Calculated properties

DFT (r2SCAN) gives an O atom (bonded to 1 In, 1 Ga and 2 Zn; 3.41 Å from the defect) at interstitial H (charge +1; as a hydroxyl; nearest metals Zn at 2.4 Å, Ga at 2.5 Å, Zn at 2.7 Å, Zn at 3.3 Å and Zn at 3.3 Å) in low-density a-InGaZnO4 (ρ = 4.75 g/cm³) (remark: not checked against measurements; a learned potential made the glass; includes a lasting rearrangement of the glass; without the cell's charged background, about 0.2 eV higher per unit of positive charge; with the core hole its sign may differ) an O 1s binding energy shift in the initial-state approximation, relative to the O mean in the pristine film of 0.07 eV and an initial-state O 1s core-level binding energy shift relative to the same atom in the defect-free structure of 0.20 eV.
PBEsol on HSE06 geometries predicts that a vacancy on the gallium sublattice adjacent to nitrogen on the oxygen site in β-gallium oxide [No. 12] (charge +3, spin 1/2, on the Ga site with 4 O at a mean 1.84 Å and the O site with 3 Ga at a mean 1.91 Å, about Cs symmetry, nucleus: Ga with 5 O at 1.89 to 2.05 Å, 3.52 Å from the atom with the most spin, mean of 2 alike) has a ⁶⁹Ga quadrupole coupling constant of 27.5 MHz and a Voronoi spin population of the atom of 0.007 electrons.
HSE06 on r²SCAN geometries predicts that an In atom (bonded to 5 O; 3.68 Å from the defect) at an O vacancy (charge +2; the missing O was bonded to 1 In and 2 Zn; nearest metals Zn at 2.2 Å, In at 2.6 Å, Zn at 2.9 Å, Zn at 3.2 Å and In at 3.2 Å) in amorphous InGaZnO_x (In/Ga/Zn molar ratio 3/1/2) (remark: such values missed their lab check, which had only other elements; a learned potential made the glass) has a QCC C_Q for In-115 of 352 MHz.
rev-vdW-DF2 gives the reaction CNH* → NH* + C* on Mo(321) a carbon-nitrogen distance in the activated complex (bond being broken) of 1.99 Å, a ν‡ (magnitude of the imaginary frequency, fixed slab) of 342 cm⁻¹, a net charge on the adsorbate at the saddle point (Bader partitioning) of -1.70 e and a ΔZPE‡ (forward) of -0.05 eV.
rev-vdW-DF2 gives the reaction CHNH* → CH* + NH* on Si-terminated tetragonal WSi2(112) (remark: the surface itself rearranges) a carbon-nitrogen distance in the activated complex (bond being broken) of 1.82 Å, a ν‡ (magnitude of the imaginary frequency, fixed slab) of 524 cm⁻¹, a net charge on the adsorbate at the saddle point (Bader partitioning) of -2.10 e and a ΔZPE‡ (forward) of -0.09 eV.
r²SCAN with half a core hole predicts that an O atom (neighbours Ga at 1.84 Å (which has 4 O), Zn at 1.99 Å (4 O), In at 2.22 Å (6 O), In at 2.61 Å (5 O)) in amorphous InGaZnO_x (In/Ga/Zn molar ratio 4/2/3) (defect-free, quenched sample 2, 1 eV broadening, energy scale calibrated to ZnO's measured peak) (remark: not checked against measurements; a learned potential made the glass) has a σ_peak (O K-edge absorption, 1st of 2 peaks) of 1.19 Mb and an oxygen K-edge photoabsorption cross section at peak 2 of 2 of 1.39 Mb.
PBE0-D3(BJ)//ωB97X-D3(BJ) predicts that gaseous IrS (name: iridium monosulfide) (remark: not checked against measurements) has an IE_v of 8.74 eV, a first adiabatic ionization energy of 8.74 eV, an electron affinity at the fixed neutral geometry of 1.90 eV, an AEA of 1.93 eV and a vertical electron detachment energy of the anion of 1.94 eV.
r²SCAN+rVV10 predicts that Pca2₁ ZrO2 with 18.8% Ce on the cation sites (stress-free, one quasi-random Zr26Ce6O64 cell, single domain, axis 1 the long one and 3 along the polarization as counted from fluorite) (remark: not checked against measurements) has a piezoelectric charge coefficient (d33) of -3.1 pm/V, a piezoelectric charge coefficient (d31) of -0.6 pm/V, a piezoelectric charge coefficient (d32) of -3.0 pm/V, a piezoelectric charge coefficient (d15) of -1.4 pm/V, a piezoelectric charge coefficient (d24) of 10.0 pm/V and a clamped-film piezoelectric coefficient d33,f along c of -4.36 pm/V.
transition-state theory on optB88-vdW//r²SCAN+rVV10 (no better than guessing on published processes) gives the initial uptake of (2,4-dimethylpentadienyl)(ethylcyclopentadienyl)ruthenium after the inhibitor aniline (100 Pa; a layer with a one-molecule gap in each cell wherever it stays) on bare Ru(0001) surface relative to amorphous SiO2 with 4.1 OH nm⁻² (precursor at 10 Pa) (remark: r2SCAN+rVV10 missed its lab check on sticking probabilities; first steps on ideal surfaces, not a film's selectivity; one patch of a glass that a learned potential made; the slab has a lower form; this approach missed its lab check on selectivity; uptake on Ru(0001) may be too high; uptake on SiO2 is rough) a log10 of the uptake rate ratio of Ru(0001) to SiO2 at 250 °C of 4.3 and a log10 of the uptake rate ratio of Ru(0001) to SiO2 at 350 °C of 3.4.
PBE0-D3(BJ)//ωB97X-D3(BJ) predicts that the gas-phase ion-pair dissociation e⁻ + Ru(O)H → RuH⁺ + O⁻ + e⁻ (remark: not checked against measurements; a ground state's spin is unsure) has a 0 K thermochemical threshold energy of 11.69 eV.
ωB97M-V//ωB97X-D3(BJ) predicts that the gas-phase dissociative electron attachment e⁻ + MoMeF2 → MoMeF⁻ + F (remark: not checked against measurements; a ground state's spin is unsure) has a 0 K thermochemical threshold energy of 4.53 eV.
hybrid DFT (HSE06) gives a vacancy on the oxygen sublattice in α-alumina [No. 167] (charge -1, spin 1/2, about C1 symmetry, nucleus: O with 4 Al at 1.81 to 2.02 Å, 4.29 Å from the atom with the most spin) (remark: this charge is never the stable one) a principal component of A(¹⁷O) with the smallest absolute value of -73.1 MHz, a ¹⁷O A-tensor eigenvalue of intermediate magnitude of -73.3 MHz, a principal component of A(¹⁷O) with the largest absolute value of -93.5 MHz and an A_iso^core(¹⁷O) of 4.04 MHz.